Computed values

| formula | system | functional | remark | ⁶⁷Zn NQCC (C_Q) [MHz] |
|---|---|---|---|---|
| non-crystalline InGaZnO4 formed by cooling at 270 kelvin per picosecond | Zn atom (bonded to 4 O; 3.11 Å from the defect) at an O vacancy holding two H (charge +2; as one H on metal and a hydroxyl; the missing O was bonded to 2 In and 2 Zn; nearest metals Zn at 1.7 Å, Zn at 1.9 Å, In at 2.9 Å, In at 3.4 Å and Ga at 3.5 Å) | HSE06 on r²SCAN geometries | such values missed their lab check; a learned potential made the glass; includes a lasting rearrangement of the glass | 32.7 |
| a-In–Ga–Zn–O with cation ratio In:Ga:Zn = 1:3:6 | Zn atom (bonded to 4 O; 1.97 Å from the defect) at an O vacancy (charge +2; the missing O was bonded to 2 Ga and 1 Zn; nearest metals Ga at 1.8 Å, Zn at 2.0 Å, Ga at 2.7 Å, Zn at 3.0 Å and Zn at 3.5 Å) | LAK on r²SCAN geometries | such values missed their lab check; a learned potential made the glass; includes a lasting rearrangement of the glass | 37.7 |
| amorphous In-Zn oxide (In:Zn = 1:3) | Zn atom (bonded to 4 O at 1.92 to 2.06 Å), defect-free, quenched sample 1 | HSE06 on r²SCAN geometries | such values missed their lab check; a learned potential made the glass | 15.0 |
| a-In–Ga–Zn–O with cation ratio In:Ga:Zn = 4:2:3 | Zn atom (bonded to 4 O; 2.52 Å from the defect) at interstitial H (charge +1; as a hydroxyl; nearest metals Zn at 2.5 Å, In at 2.6 Å, In at 2.9 Å, In at 3.1 Å and Ga at 3.2 Å) | HSE06 on r²SCAN geometries | such values missed their lab check; a learned potential made the glass | -20.8 |
| amorphous gallium-zinc oxide (1:5 Ga:Zn) | Zn atom (bonded to 4 O; 2.49 Å from the defect) at an O vacancy holding two H (charge +2; as one H on metal and a hydroxyl; the missing O was bonded to 4 Zn; nearest metals Zn at 2.1 Å, Zn at 2.2 Å, Zn at 2.3 Å, Zn at 2.8 Å and Zn at 3.7 Å) | HSE06 on r²SCAN geometries | such values missed their lab check; a learned potential made the glass | -16.0 |
| amorphous gallium-zinc oxide (1:2 Ga:Zn) | Zn atom (bonded to 4 O; 2.78 Å from the defect) at an O vacancy holding one H (charge -1; as H on metal; the missing O was bonded to 2 Ga and 2 Zn; nearest metals Ga at 1.8 Å, Zn at 2.6 Å, Zn at 2.8 Å, Zn at 3.3 Å and Zn at 3.4 Å) | LAK on r²SCAN geometries | such values missed their lab check; a learned potential made the glass; metals trap two of the electrons, and in HSE06 such forms are almost never as stable as charge +1; includes a lasting rearrangement of the glass | 29.6 |
| amorphous indium-zinc oxide (1:5 In:Zn) | Zn atom (bonded to 4 O; 3.92 Å from the defect) at an O vacancy (charge 0; the missing O was bonded to 4 Zn; nearest metals Zn at 1.4 Å, Zn at 1.7 Å, Zn at 2.1 Å, Zn at 2.5 Å and Zn at 3.6 Å) | HSE06 on r²SCAN geometries | such values missed their lab check; a learned potential made the glass | -24.4 |
| a-In–Ga–Zn–O with cation ratio In:Ga:Zn = 1:3:2 | Zn atom (bonded to 4 O; 3.25 Å from the defect) at an O vacancy holding one H (charge +1; as H on metal; the missing O was bonded to 1 In, 1 Ga and 1 Zn; nearest metals Zn at 1.8 Å, In at 2.2 Å, Ga at 2.7 Å, Zn at 3.3 Å and Zn at 3.7 Å) | LAK on r²SCAN geometries | such values missed their lab check; a learned potential made the glass | 15.6 |